Simulation summary

SnGe3O8 [C2/m] / GGA-PBEsol / average volume per atom: 10.1 Å^3/atom
GeHfS2Te2 [P-3m1] / r²SCAN+rVV10 / formation energy per atom: -0.56 eV atom⁻¹
SiCl2F3I [Cmce], at 0.5 GPa / r²SCAN+D3(BJ) (remark: without LO-TO splitting) / top zone-centre optical mode: 1024 cm-1
Cd5Sr [F-43m] / HSE / lowest ω_opt(Γ) (< 0 if imaginary): 44.51 cm-1
orthorhombic zinc silicon nitride, +4.5% shear strain between [001] and [100] / r²SCAN / directionally averaged hole effective mass (harmonic mean): 1.215 m_e / elastic strain energy: 6.651 meV atom⁻¹ / τ_shear: 4.570 GPa
InIr2B [Cmcm] / r²SCAN / formation energy per atom: -0.23 eV atom⁻¹
Ga2AuRh2MnTi2 [P-4m2] / r²SCAN / bulk elastic modulus: 197 GPa
Ni6PdMn2 [C2/m] / r²SCAN / mass density: 8.895 g/cm³ / nearest-neighbor distance averaged over all atoms: 2.470 Å / a-axis lattice constant: 8.023 Å / b-axis length: 3.645 Å / c-axis lattice parameter: 7.630 Å / angle β between the conventional lattice vectors a and c: 108.0 degrees
Cd2Al2S4Se [P-3m1] / HSE06+D3(BJ) / theoretical smallest direct gap: 1.477 eV
NbTi3C2N2 [R3m], -1.5% uniaxial strain along [11-20] / BEEF-vdW / average DOS within approximately ±0.2 eV of the Fermi level: 0.381 states/eV per atom
Cu2Ti [Cmcm], +1.5% uniaxial strain along [001] / HSE / theoretical E_g: 0.00 eV
IrKS2 [R-3m] / MACE-MPA-0 (machine-learned potential) / formation energy per atom: -0.69 eV atom⁻¹